Computed values

[rev-vdW-DF2//r²SCAN+rVV10] OH-terminated amorphous HfO2 (6.7 OH nm⁻²), reaction HfCl4 → HfCl3* + Cl* at a full inhibitor layer of methanethiol (bound by MeSH + OH* → CH3S* + H2O; 3.3 per nm²), simulation cell cross-section 1.19 nm² (remark: not checked against measurements; one patch of a glass that a learned potential made): final-state energy with products adsorbed, relative to reactants at infinite separation = -1.05 eV
[r²SCAN+rVV10] TiN(111), with a full layer of O in the places of the next N, and H on one O in three, carrying the product of O-H* + Mo(NMe2)4 → O-Mo(NMe2)3* + HNMe2, reaction Mo(NMe2)3* + H2 → MoH(NMe2)2* + HNMe2, simulation cell cross-section 0.93 nm² (remark: not checked against measurements; the gaseous product is hardly bound there; the precursor's own reaction is doubtful): final-state energy with products adsorbed, relative to reactants at infinite separation = 0.82 eV
[rev-vdW-DF2//r²SCAN+rVV10] methylated amorphous SiO2 (a model of SiOCH), with 2.8 Si-CH3 and 1.4 OH per nm², carrying the product of O-H* + Mo(C6H6)2 → O-Mo(C6H6)(C6H6·H)*, reaction Mo(C6H6)(C6H6·H)* + H2 → Mo(C6H6·H)(H2)* + C6H6 (with the co-reactant's H-H bond parted), simulation cell cross-section 1.45 nm² (remark: not checked against measurements; one patch of a glass that a learned potential made; the slab may have a lower form): E(separated products) − E(separated reactants) = 0.59 eV
[rev-vdW-DF2//r²SCAN+rVV10] bare Ru(0001) slab, reaction Ru(tmm)(CO)3 → Ru(tmm)(CO)2* + CO* (Ru(tmm)(CO)3 = tricarbonyl(trimethylenemethane)ruthenium) at a full inhibitor layer of 1,2-ethanedithiol (bound by ethanedithiol → C2H5S2* + ½ H2; 3.2 per nm²), less one molecule per cell,, simulation cell cross-section 1.57 nm² (remark: not checked against measurements; other bonds change too): final-state energy with products adsorbed, relative to reactants at infinite separation = -2.06 eV
[optB88-vdW//r²SCAN+rVV10] bare Cu(111), reaction [C6H6N]* + Hf(MeCp)2Me2 → Me* + [C6H6N]Hf(MeCp)2Me (Hf(MeCp)2Me2 = dimethylbis(methylcyclopentadienyl)hafnium) at a full inhibitor layer of aniline (bound by aniline → C6H6N* + ½ H2; 5.4 per nm²), 1.48 nm² cell (remark: not checked against measurements; a surface atom is drawn up, over an unknown barrier; the separated products may be too high): E(separated products) − E(separated reactants) = 1.76 eV
[rev-vdW-DF2//r²SCAN+rVV10] bare W(110), reaction C4H9S* → C4H9* + S* at a full inhibitor layer of butanethiol (bound by BuSH → C4H9S* + ½ H2; 6.1 per nm²), 1.48 nm² cell (remark: r2SCAN+rVV10 missed its lab check on layers' densities and losses; the products may lie far above their lowest places): reaction energy excluding product desorption = -0.28 eV